| Compound | Space group | Case | measured | Functional | Work function [eV] |
|---|---|---|---|---|---|
| Sr6MgAg(100) | I4/mmm | 5.7 Å film | - | BLYP | 0.97 |
| ScCu4P2 | - | (11-20) thin film, about 8 Å thick (on the ordered crystal's own axes), with Au for the outermost Cu | - | LDA | 5.24 |
| InGa2Sn(101) | P4/nmm | 8.2 Å film | - | HSE06 | 3.95 |
| MgCuSb(10-10) | P63mc | 7.5 Å film | - | MS0 | 4.20 |
| Cu3ZnAl2(001) | Imma | 12.5 Å film | - | PBEsol | 4.73 |
| IrSF | - | point defect Pb_Ir in a sheet, 1 in 12 | - | MVS | 6.02 |
| Mg5LaAg4(110) | P4/mmm | 9.3 Å film | - | HSE06 | 3.70 |
| MnTa2S6 | C2/m | 2D sheet, 1 layer | - | rVV10 | 5.54 |
| Ta2NbRu(110) | Fm-3m | 13.5 Å film | - | HISS+SOC | 4.64 |
| Co3Pt2Ni4(100) | C2/m | 11.4 Å film | - | HSE06 | 4.36 |
| NiTa2Se6 | C2/m | sheet, 2 layers | - | PBEsol | 5.30 |
| Pd4CuIn | C2/m | (100) surface, 12.5 Å film | - | LDA | 4.69 |
| Ba6Sr2Pd(111) | Fm-3m | 7.2 Å film | - | PBEsol | 2.27 |
| Mg2ScPd2(10-11) | P-3m1 | 12.7 Å film | - | r2SCAN | 3.62 |
| Hf3SnSe8 | P2/m | 2D sheet, 2 layers | - | rev-vdW-DF2 | 5.97 |
| VMoFe2 | P4/mmm | (110) surface, 7.7 Å film | - | r2SCAN | 4.68 |
| MgScS2(11-20) | R-3m | 5.4 Å film | - | mBEEF | 3.06 |
| CuGeSiP3 | - | (010) film, about 8 Å thick (on the ordered crystal's own axes), with Sb for the outermost P | - | vdW-DF3-opt1 | 4.92 |
| Sc5SiSe4 | - | (100) thin film, about 9 Å thick ({310} on the underlying cubic axes), with Te for the outermost Se | - | HSE12s | 3.28 |
| HfTiNbPd(110) | P4mm | 6.9 Å film | - | MVS | 4.23 |
| Y3InS | Cmcm | (100) surface, 3.9 Å film | - | HSE06 | 2.87 |
| UB12 (uranium dodecaboride) | Fm-3m | (001) surface, 7.4 Å film | UB12 (Fm-3m): work function 2.89 eV (thermionic emission) | PBEsol | 5.22 |
| BaIrSnGe(100) | P4/nmm | 4.2 Å film | - | r2SCAN+D3(BJ) | 3.96 |
| Ca2Pt2Sn(100) | Immm | 6.7 Å film | - | N12 | 3.10 |